First-principles data

Q: What does DFT (r2SCAN) give for an In atom (neighbours O at 2.15, 2.19, 2.19, 2.24 and 2.38 Å; H at 1.85 Å; nearest metal Ga at 3.10 Å; 1.85 Å from the defect) at an O vacancy holding one H (charge -1; as H on metal; the missing O was bonded to 1 In and 2 Zn; nearest metals Zn at 1.6 Å, Zn at 1.8 Å, In at 1.8 Å, Zn at 2.8 Å and In at 2.9 Å) in a-InGaZnO (In:Ga:Zn = 1:1:4) (remark: such values missed their lab check, which had only other elements; a learned potential made the glass; metals trap two of the electrons, and in HSE06 such forms are almost never as stable as charge +1; the sign means little, as η is near 1)?
A: The ¹¹⁵In NQCC (C_Q) is 250 MHz and the asymmetry parameter of the nuclear quadrupole interaction is 0.95.

Q: What does r2SCAN+rVV10 give for the etch step (*NH)2(*O)SiF + HF(g) + NH3(g) → (*NH)2SiF2 + *OH + NH3(g) (HF breaking the Si-O back bond, with NH3 as the proton's relay; NH in place of two of the site's O neighbours) on α-cristobalite SiO2 cut along the (101) plane and hydroxylated to 4.9 Q³ Si–OH groups per nm² (cell area 1.63 nm²) (remark: the saddle covers only a later part of the step; so low a frequency is only rough)?
A: The lower bound on the wavenumber of the unstable (imaginary) mode at the TS is 112 1/cm.